Calculated properties

Formula; Case; Functional; Remark; Result
amorphous In-Ga-Zn oxide (In:Ga:Zn = 1:1:2); "O atom (neighbours Zn at 2.03 Å (which has 3 O), In at 2.11 Å (4 O), In at 2.19 Å (6 O), In at 2.25 Å (6 O); 2.56 Å from the defect) at interstitial H (charge -1; as H on metal; nearest metals Zn at 1.7 Å, In at 2.0 Å, Zn at 2.5 Å, Ga at 3.1 Å and Zn at 3.1 Å)"; LAK on r2SCAN geometries; "such values missed their lab check; a learned potential made the glass; usually not the lowest form at this charge"; "C_Q(¹⁷O) 1.64 MHz; η (EFG) 0.40"
amorphous InGaZnO4 of low density (5.24 g/cm³); "O atom (bonded to 1 In, 1 Ga and 1 Zn; 2.72 Å from the defect) at interstitial H (charge -1; as a hydroxyl; nearest metals Zn at 2.5 Å, In at 2.7 Å, In at 2.7 Å, Zn at 3.1 Å and In at 3.3 Å)"; r2SCAN; "such values missed their lab check; a learned potential made the glass; it may ionize in a larger cell; metals trap two of the electrons, and in HSE06 such forms are almost never as stable as charge +1; includes a lasting rearrangement of the glass"; "C_Q(¹⁷O) -5.20 MHz; η (EFG) 0.56"
amorphous InGaZnO_x (In/Ga/Zn molar ratio 2/3/1); "O atom (bonded to 2 In and 2 Ga; 2.71 Å from the defect) at an O vacancy (charge +2; the missing O was bonded to 1 In and 2 Ga; nearest metals In at 2.2 Å, Ga at 2.2 Å, Ga at 2.3 Å, In at 3.4 Å and Zn at 3.4 Å)"; r2SCAN; "such values missed their lab check; a learned potential made the glass"; "C_Q(¹⁷O) 3.94 MHz; η (EFG) 0.68"
amorphous In-Ga-Zn oxide (In:Ga:Zn = 1:3:2); O atom (bonded to 1 In and 2 Ga at 1.85 to 2.21 Å), defect-free, quenched sample 2; r2SCAN; "such values missed their lab check; a learned potential made the glass"; "C_Q(¹⁷O) 5.37 MHz; η (EFG) 0.20"
amorphous In-Ga-Zn oxide (In:Ga:Zn = 4:2:3); O atom (bonded to 3 In and 1 Ga at 1.87 to 2.22 Å), defect-free, quenched sample 3; r2SCAN; "such values missed their lab check; a learned potential made the glass"; "C_Q(¹⁷O) -2.11 MHz; η (EFG) 0.66"
amorphous In2O3; "O atom (bonded to 4 In; 3.38 Å from the defect) at an O vacancy holding two H (charge +2; as one H on metal and a hydroxyl; the missing O was bonded to 4 In; nearest metals In at 2.0 Å, In at 2.3 Å, In at 2.4 Å, In at 3.0 Å and In at 3.7 Å)"; LAK on r2SCAN geometries; "such values missed their lab check; a learned potential made the glass"; C_Q(¹⁷O) 2.08 MHz
amorphous InGaZnO_x (In/Ga/Zn molar ratio 5/1/3); O atom (bonded to 1 In, 1 Ga and 2 Zn at 1.86 to 2.35 Å) (the lower in coupling of 2 such), defect-free, quenched sample 1; LAK on r2SCAN geometries; "such values missed their lab check; a learned potential made the glass"; C_Q(¹⁷O) -1.35 MHz
amorphous InGaZnO_x (In/Ga/Zn molar ratio 2/1/2); "O atom (bonded to 3 In and 1 Zn; 2.59 Å from the defect) at an O vacancy holding two H (charge 0; as two H on metals; the missing O was bonded to 3 In and 1 Ga; nearest metals Ga at 1.9 Å, In at 2.3 Å, In at 2.6 Å, In at 2.6 Å and Ga at 3.3 Å)"; HSE06 on r2SCAN geometries; "such values missed their lab check; a learned potential made the glass"; C_Q(¹⁷O) -1.86 MHz
a-GaZnO (Ga:Zn = 5:1); "O atom (bonded to 3 Ga; 2.63 Å from the defect) at interstitial H (charge -1; as H on metal; nearest metals Ga at 1.5 Å, Ga at 1.8 Å, Ga at 3.0 Å, Ga at 3.1 Å and Ga at 3.2 Å)"; HSE06 on r2SCAN geometries; "such values missed their lab check; a learned potential made the glass; usually not the lowest form at this charge"; C_Q(¹⁷O) 5.05 MHz
amorphous In-Ga-Zn oxide (In:Ga:Zn = 1:2:1); "O atom (bonded to 1 In and 2 Ga; 3.51 Å from the defect) at an O vacancy holding one H (charge -1; as H on metal; the missing O was bonded to 3 In and 1 Ga; nearest metals Ga at 2.3 Å, In at 2.3 Å, In at 2.4 Å, In at 2.5 Å and Zn at 3.1 Å)"; LAK on r2SCAN geometries; "such values missed their lab check; a learned potential made the glass; it may ionize in a larger cell; metals trap two of the electrons, and in HSE06 such forms are almost never as stable as charge +1; includes a lasting rearrangement of the glass"; C_Q(¹⁷O) 4.08 MHz
amorphous In-Ga oxide (In:Ga = 3:1); "O atom (neighbours In at 2.02 Å (which has 6 O), In at 2.04 Å (5 O), In at 2.06 Å (4 O); 2.4 Å from the defect) at interstitial H (charge -1; as H on metal; nearest metals In at 1.9 Å, In at 2.0 Å, In at 3.2 Å, In at 3.4 Å and In at 3.5 Å)"; LAK on r2SCAN geometries; "such values missed their lab check; a learned potential made the glass; usually not the lowest form at this charge"; "C_Q(¹⁷O) 5.20 MHz; η (EFG) 0.44"
amorphous InGaZnO_x (In/Ga/Zn molar ratio 1/1/4); "O atom (bonded to 2 Ga and 2 Zn; 2.94 Å from the defect) at an O vacancy (charge +2; the missing O was bonded to 1 Ga and 3 Zn; nearest metals Zn at 2.2 Å, Zn at 2.4 Å, Ga at 2.4 Å, Zn at 2.6 Å and Ga at 3.1 Å)"; r2SCAN; "such values missed their lab check; a learned potential made the glass"; "C_Q(¹⁷O) 3.36 MHz; η (EFG) 0.42"